Crystal; Space group; System; Method; Remark; Result
gas-phase reaction InMe2(NHEt) → InHMe2 + HN=CHMe; -; -; transition-state theory on PBE0-D3(BJ); not checked against measurements; "log10 of the high-pressure-limit rate constant in s⁻¹ at 200 °C -1.4; log10 of the high-pressure-limit rate constant in s⁻¹ at 300 °C 1.1; log10 of the high-pressure-limit rate constant in s⁻¹ at 400 °C 2.9"
triclinic IrTe2; P-1; r2SCAN structure, axes a < b < c; LAK + Boltzmann transport with a constant relaxation time; "the same calculation in r2SCAN missed its lab check on Hall coefficients for a constant mean free path; without dispersion, so weakly bound layers or chains may lie too far apart; the mean Hall coefficient's sign depends on the scattering that is assumed; so anisotropic that a polycrystal's value can lie far from the mean"; ordinary Hall effect (OHE) coefficient averaged over orientations at 295 K (weak field, negative for electrons) 0.252 ×10⁻¹⁰ m³/C